Computed values

r2SCAN meta-GGA run on Fe_Ga close to the interface of the a-SiO2/a-InGaZnO4 heterostructure, model no. 2, 4.1 Å into the amorphous InGaZnO4 from interface 1 (remark: one site in one model; shallow levels aren't counted; includes a wider rearrangement of the stack) finished: stable charge with the Fermi level at the VBM of amorphous InGaZnO4 = 2 e